{"formula": "InSnBi", "sg": "Cm, #8", "xc": "r²SCAN", "near-Fermi-level density of states (DOS, window half-width ≈ 0.2 eV) [states/eV per atom]": 0.478, "mean Fermi speed [10⁵ m/s]": 8.565}
{"formula": "LaLuN2", "sg": "P4/mmm", "xc": "SCAN", "near-Fermi-level density of states (DOS, window half-width ≈ 0.2 eV) [states/eV per atom]": 0.043}
{"formula": "HfPt2", "sg": "I4/mmm, #139", "xc": "r2SCAN+rVV10", "near-Fermi-level density of states (DOS, window half-width ≈ 0.2 eV) [states/eV per atom]": 0.508, "mean Fermi speed [10⁵ m/s]": 4.639}
{"formula": "UBC", "sg": "Cmcm, #63", "case": "(001) plane strained biaxially by +0.8%", "xc": "PBEsol+SOC", "near-Fermi-level density of states (DOS, window half-width ≈ 0.2 eV) [states/eV per atom]": 1.395, "strain energy [meV/atom]": 2.349, "average in-plane stress (tensile positive) [GPa]": 3.664}
{"formula": "CaLaAg", "sg": "I4mm, #107", "xc": "HSE", "near-Fermi-level density of states (DOS, window half-width ≈ 0.2 eV) [states/eV per atom]": 0.934, "mean Fermi speed [10⁵ m/s]": 3.929}
{"formula": "HfVN2", "sg": "Pmmn", "xc": "r²SCAN", "remark": "not the ground state; doubtful", "near-Fermi-level density of states (DOS, window half-width ≈ 0.2 eV) [states/eV per atom]": 0.576}
{"formula": "Fe6IrAl", "sg": "R-3m, #166", "xc": "GGA-PBEsol", "remark": "doubtful: two programs disagree under PBEsol", "near-Fermi-level density of states (DOS, window half-width ≈ 0.2 eV) [states/eV per atom]": 0.820}
{"formula": "Sb", "sg": "R-3m, #166", "xc": "DFT-LDA", "near-Fermi-level density of states (DOS, window half-width ≈ 0.2 eV) [states/eV per atom]": 0.222}
{"formula": "HfMoCo2Si4", "sg": "Pmmm, #47", "xc": "r²SCAN", "near-Fermi-level density of states (DOS, window half-width ≈ 0.2 eV) [states/eV per atom]": 0.504}
{"formula": "U2NBiS2", "sg": "P-4m2", "xc": "rVV10", "near-Fermi-level density of states (DOS, window half-width ≈ 0.2 eV) [states/eV per atom]": 1.547, "DOS spin polarization near EF [%]": 77.82, "largest local magnetic moment (spin contribution) [μ_B]": 2.211}
{"formula": "Sc4AsSe4", "sg": "C2/m, #12", "xc": "GGA-PBEsol", "near-Fermi-level density of states (DOS, window half-width ≈ 0.2 eV) [states/eV per atom]": 0.259, "Voigt–Reuss–Hill shear modulus [GPa]": 45.15, "Hill-averaged Young's modulus [GPa]": 109.8, "Poisson's ratio νH in the Hill approximation": 0.216, "vL (polycrystal) [km s⁻¹]": 5.050, "S-wave velocity of the polycrystalline material [km s⁻¹]": 3.038}
{"formula": "TiCo5Al4", "sg": "P4/mmm, #123", "xc": "GGA-PBEsol", "near-Fermi-level density of states (DOS, window half-width ≈ 0.2 eV) [states/eV per atom]": 0.588, "DOS spin polarization near EF [%]": 8.79, "largest local magnetic moment (spin contribution) [μ_B]": 0.184}
{"formula": "Ga2Bi2Te5", "sg": "P-3m1", "xc": "optB88-vdW", "near-Fermi-level density of states (DOS, window half-width ≈ 0.2 eV) [states/eV per atom]": 0.366}
{"formula": "VTiTaC3", "sg": "Imm2, #44", "xc": "rev-vdW-DF2", "near-Fermi-level density of states (DOS, window half-width ≈ 0.2 eV) [states/eV per atom]": 0.389}
{"formula": "PtNb2S6", "sg": "C2/m, #12", "case": "2 GPa", "xc": "optPBE-vdW", "near-Fermi-level density of states (DOS, window half-width ≈ 0.2 eV) [states/eV per atom]": 0.175}
{"formula": "MnNiSn4", "sg": "P4/mmm", "xc": "WC", "remark": "not the ground state", "near-Fermi-level density of states (DOS, window half-width ≈ 0.2 eV) [states/eV per atom]": 0.477, "DOS spin polarization near EF [%]": 3.07, "largest local magnetic moment (spin contribution) [μ_B]": 3.543}
{"formula": "Pu2SOH2", "sg": "P-4m2, #115", "xc": "GGA-PBEsol", "near-Fermi-level density of states (DOS, window half-width ≈ 0.2 eV) [states/eV per atom]": 1.902, "DOS spin polarization near EF [%]": 99.69, "largest local magnetic moment (spin contribution) [μ_B]": 4.235}
{"formula": "CrAl2Mo2C5", "sg": "R3m, #160", "xc": "LAK", "near-Fermi-level density of states (DOS, window half-width ≈ 0.2 eV) [states/eV per atom]": 0.435, "DOS spin polarization near EF [%]": 12.51, "largest local magnetic moment (spin contribution) [μ_B]": 2.203}
{"formula": "CuFeS2", "sg": "I-4, #82", "case": "+4.5% [001] uniaxial strain", "xc": "OFR2", "near-Fermi-level density of states (DOS, window half-width ≈ 0.2 eV) [states/eV per atom]": 0.201, "largest local magnetic moment (spin contribution) [μ_B]": 3.013, "experimental value": "unstrained CuFeS2 (I-42d): ordered moment 3.85 μB (for Fe)"}
{"formula": "In2Se", "sg": "C2/m, #12", "case": "(100) plane strained biaxially by -2.4%", "xc": "r²SCAN", "near-Fermi-level density of states (DOS, window half-width ≈ 0.2 eV) [states/eV per atom]": 0.205}
{"formula": "Hf2NbSb", "sg": "Ama2, #40", "case": "using the Ti2NbSb cell parameters", "xc": "r²SCAN", "near-Fermi-level density of states (DOS, window half-width ≈ 0.2 eV) [states/eV per atom]": 0.990}
{"formula": "MgAu2Ga", "sg": "Fm-3m, #225", "xc": "DFT-LDA", "near-Fermi-level density of states (DOS, window half-width ≈ 0.2 eV) [states/eV per atom]": 0.299}
{"formula": "RuCuAl", "sg": "Imma, #74", "case": "+0.5% [001] uniaxial strain", "xc": "GGA-PBEsol", "near-Fermi-level density of states (DOS, window half-width ≈ 0.2 eV) [states/eV per atom]": 0.837, "DOS spin polarization near EF [%]": -16.46, "largest local magnetic moment (spin contribution) [μ_B]": 0.459, "strain energy [meV/atom]": 0.219, "σ (uniaxial, tension positive) [GPa]": 1.257}
{"formula": "Nb2Ru3Co", "sg": "R-3m, #166", "xc": "r²SCAN", "near-Fermi-level density of states (DOS, window half-width ≈ 0.2 eV) [states/eV per atom]": 1.181}